- Ca diffusion along the Σ5 (210)[001] symmetric tilt grain boundary in fcc Rh: r²SCAN (remark: this method missed its lab check) [001] diffusion activation energy, migration plus any defect formation 2.80 eV, [1-20] diffusion activation energy, migration plus any defect formation 3.22 eV